Calculated properties

## bixbyite In2O3 (Ia-3), Na on In's site, on the In site with 6 O neighbours at a mean 2.18 Å, net spin 1 μB at charge -1 and 0 μB at charge -2
HSE06 results
remark: one charge is never the lowest (negative U); from an extrapolated curve; such barriers missed their lab check, and real ones can be far lower
Marcus barrier height for electron trapping at the defect with charge -1: 0.05 eV

## α-cristobalite SiO2(101) with 2.4 OSiMe3 and 2.4 OH per nm², gain peak (mostly the symmetric C-H stretch of CH3 bonded to Si) in the infrared difference spectrum (after less before, reacting groups only, field normal to the surface, 20 cm-1 line width) of the step O-H* + SiMe3(NMe2) → O-SiMe3* + HNMe2, 1.6 nm² cell
r²SCAN+rVV10 results
remark: such values missed their lab check in r2SCAN+rVV10; one of several forms of this termination; the product may have lower forms
harmonic frequency: 3023 cm^-1

## SiH4* → SiH3* + H* on Br-precovered, Si-terminated tetragonal WSi2(112) (6.4 Br/nm²), in-plane cell area 1.24 nm²
optB88-vdW//rev-vdW-DF2 results
remark: the same calculation in rev-vdW-DF2 missed its lab check on clean surfaces' barriers; the layer has a lower arrangement that the search missed; the surface itself rearranges; it binds differently on the clean surface
coverage-induced shift of the transition-state energy from its clean-surface value, both relative to the gas phase: 0.26 eV

## (2×1)-reconstructed Ge(100) surface with each dimer atom capped by a single Br, etch step (*Ge)2GeBr2 → the surface without it + GeBr2(g) (GeBr2 leaving; once the site has reacted with 1 Br2), simulation cell of 1.28 nm²
rev-vdW-DF2//r²SCAN+rVV10 results
remark: r2SCAN+rVV10 missed its lab check on barriers; a lower path may exist; includes the strain of a crowded layer; one ligand starts as a bridge to another atom; other bonds change too
activation barrier: 0.51 eV
reverse barrier from the adsorbed products: 0.77 eV
overall energy barrier (largest increase from any state to a subsequent one, including desorption): 0.51 eV

## O vacancy with added 2 F near the interface of SiO2 on Si0.75Ge0.25(110) strained to Si, 0.3 Å from interface 1 on the amorphous SiO2 side
r2SCAN results
remark: one site in one model; not checked against measurements
E_bind(2 F) referenced to free atoms, positive for binding, q = 0 for both initial and final states: 10.10 eV
binding energy w.r.t. 2 gas-phase F atoms (positive when bound), Fermi level at the valence band edge of Si0.75Ge0.25: 10.10 eV
binding energy relative to 2 free F atoms (positive if bound), Fermi level at mid-gap of Si0.75Ge0.25: 10.10 eV
binding energy relative to 2 free F atoms (positive if bound), Fermi level at the CBM of Si0.75Ge0.25: 10.10 eV

## amorphous InGaZnO4 quenched at 3 K/ps, O atom (of a hydroxyl; neighbours Ga at 2.03 Å (which has 5 O), In at 2.26 Å (6 O), Zn at 2.38 Å (5 O); H at 0.968 Å; 0.97 Å from the defect) at interstitial H (charge +1; as a hydroxyl; nearest metals Ga at 2.5 Å, Zn at 2.7 Å, Zn at 2.7 Å, In at 2.8 Å and Zn at 2.8 Å), 1 eV broadening, energies calibrated against the measured ZnO peak
LAK with a full core hole on r²SCAN geometries results
remark: not checked against measurements; a learned potential made the glass
maximum cross-section σ_max of the 1st of 4 O K-edge absorption peaks: 1.11 Mb
O K-edge absorption cross section at the 2nd of 4 peaks: 1.02 Mb
photoabsorption cross-section σ at the 3rd of 4 O K-edge peaks: 0.76 Mb
peak absorption cross section σ_peak at the oxygen K edge (4th peak out of 4): 0.53 Mb

## HfO2 (Pca21), Si on Hf's site next to interstitial O, charge 0, C1 symmetry, local vibrational mode: the only one, mainly a stretch of O-O
RPBE at r²SCAN's lattice results
remark: its lab check passed, but had no case like this; the structure may be metastable in r2SCAN
harmonic vibrational frequency: 984 cm^-1

## hydroxylated hexagonal La2O3(0001) at a coverage of 10.0 OH per nm², band of the antisymmetric La-O stretch of OH bonded to three La (mixed with the bend of OH bonded to three La; 2 modes per cell) at the reacting site after the step O-H* + MoO2Cl2 → O-MoO2Cl* + HCl, in-plane cell area of 1.2 nm²
rev-vdW-DF2 results
remark: not checked against measurements; one of several forms of this termination; the product may have lower forms; less sure, as it couples to atoms that were held
out-of-plane IR intensity per cell: 1.2 km/mol